First-principles data

Calculations on HfCl4 adsorbed on a full inhibitor layer of 1,2,4-triazole (bound by triazole + OH* → C2H2N3* + H2O; 4.2 per nm²), less one molecule per cell, on OH-terminated amorphous HfO2 (6.7 OH nm⁻²) (1.19 nm² supercell, gas pressure 10 Pa) with transition-state theory on ωB97M-V//r2SCAN+rVV10 (remark: not checked against measurements; one patch of a glass that a learned potential made; the adsorbed precursor has a lower state, perhaps behind a barrier; with estimated vibrations) yield a log10 of the equilibrium fractional coverage by the intact molecule, ignoring reactions (250 °C) of 0.0.
With transition-state theory on optB88-vdW//r2SCAN+rVV10, we obtain for the reaction [C6H5S]* + Mo(CO)6 → [C6H5S]Mo(CO)5* + CO at a full inhibitor layer of benzenethiol (bound by PhSH → C6H5S* + ½ H2; 2.8 per nm²), less one molecule per cell, on bare TiN(100) surface (1.78 nm² supercell, gas pressure 10 Pa) (remark: not checked against measurements; with estimated vibrations) a log10 of the reverse rate constant in s⁻¹ (250 °C) of 9.3 and a log10 of the reaction probability per collision (250 °C) of -8.4.